First-principles data

Si, fluorine interstitial adjacent to an oxygen interstitial, Cs-symmetric defect, net charge -1 / HSE06 at r2SCAN's lattice / O–Si separation averaged over 2 neighbours of the defect's oxygen atom (64-site supercell, single-k-point sampling): 1.643 Å / F-Si bond distance at the defect in the 64-site cell with one k-point: 1.843 Å
beta-Si3N4 (P63/m), O on N's site next to a vacancy of Si, charge -3, Cs symmetry / HSE06 at r2SCAN's lattice (remark: further local modes may be missing) / mean O–Si distance (defect O to 2 Si neighbours): 1.623 Å